First-principles data

gaseous GaCl(NH3)⁻, doublet, in loosely held pieces, anion of: amminechlorogallium; ωB97X-D3(BJ) (remark: the ion is at best metastable); gallium–chlorine distance 2.395 Å; gallium–nitrogen distance 3.267 Å
gaseous GaCl3(PMe3), name: trichloro(trimethylphosphine)gallium; ωB97X-D3(BJ); Ga–Cl interatomic distance (central atom to ligand) 2.168 Å; gallium–phosphorus distance 2.359 Å; Cl–Ga–Cl interatomic angle 115 deg; Cl-Ga-P bond angle 103 deg
gaseous GaCl2(NC4H8), NC4H8: pyrrolidino; PBE0-D3(BJ); coordination bond length Ga-Cl, central atom to ligand 2.118 Å; coordination bond length Ga-N, central atom to ligand 1.780 Å; intrinsic atomic orbital partial charge on the central gallium 0.86 e; Bader charge of the central Ga atom 1.62 e
gaseous GaCl2(NSi2H6)⁺, doublet, cation of: dichloro(disilylamido)gallium; ωB97X-D3(BJ); Ga–Cl interatomic distance (central atom to ligand) 2.076 Å; gallium–nitrogen distance 1.943 Å; Cl–Ga–Cl interatomic angle 135 deg; Cl-Ga-N bond angle 112 deg
gaseous GaCl2(NH3), name: amminedichlorogallium; ωB97X-D3(BJ); Ga–Cl interatomic distance (central atom to ligand) 2.197 Å; gallium–nitrogen distance 2.133 Å; Cl–Ga–Cl interatomic angle 114 deg; minimum Cl-Ga-N angle 94 deg; maximum bond angle θ(Cl-Ga-N) 95 deg
gaseous GaCl2(OPh); PBE0-D3(BJ); coordination bond length Ga-Cl, central atom to ligand 2.099 Å; coordination bond length Ga-O, central atom to ligand 1.763 Å; intrinsic atomic orbital partial charge on the central gallium 0.99 e; Bader charge of the central Ga atom 1.71 e
gaseous GaCl2⁻, singlet, anion of: gallium dichloride; ωB97X-D3(BJ); Ga–Cl interatomic distance (central atom to ligand) 2.362 Å; Cl–Ga–Cl interatomic angle 98 deg
gaseous GaCl2(dmp), dmp: 3-dimethylaminopropyl; PBE0-D3(BJ); coordination bond length Ga-Cl, central atom to ligand 2.169 Å; coordination bond length Ga-C, central atom to ligand 1.966 Å; coordination bond length Ga-N, central atom to ligand 2.122 Å; intrinsic atomic orbital partial charge on the central gallium 0.76 e; Bader charge of the central Ga atom 1.52 e